DFT (PBEsol) predicts that orthorhombic SnGaRh₆ (Cmmm) has a density of electronic states g(E) within roughly 0.4 eV on either side of the Fermi level of 1.008 states/eV per atom, a GH of 95.93 GPa, a Young's modulus E in the Hill approximation of 253.9 GPa, a highest phonon frequency at q = 0 for the cell used in the calculation of 252.8 cm⁻¹, an energy of mixing ΔE_mix (reference states: Rh₃Sn and Rh₃Ga, both in space group I4/mmm) of 14.40 meV per atom and a Poisson's ratio (Hill) of 0.323.
DFT (PBEsol) gives orthorhombic BeCaBaN₂ (Cmcm) an electron effective mass m* of 0.31 m_e.
DFT (PBEsol) predicts that Sr3CuAg2As3 (R32) (at 4 GPa) (remark: without LO-TO splitting) has a highest phonon wavenumber at q = 0 (without LO–TO splitting) of 248 cm⁻¹.
MVS gives rhombohedral In₂CdSiO₆ (R3) (cell parameters taken from ZnIn₂SiO₆) a computed band gap of 2.86 eV.